DFT results

formula & functional & remark & r(Hf···N) of the scissile bond in the transition structure [Å] & d$_{TS}$(N-H), forming bond [Å] & ν‡ (magnitude of the imaginary frequency, fixed slab) [cm^-1] & net charge on the adsorbate at the saddle point (Bader partitioning) [e] & zero-point energy contribution to the forward activation barrier [eV] \\
\hline
reaction of adsorbed Hf(N(CH$_3$)$_2$) with adsorbed H to form adsorbed Hf and adsorbed HN(CH$_3$)$_2$ on the Hf/N-terminated HfN(100) surface & rev-vdW-DF2 & the saddle is only one stage's, and another may be higher; DFT didn't follow the whole path & 2.72 & 1.04 & 76 & 0.26 & 0.17 \\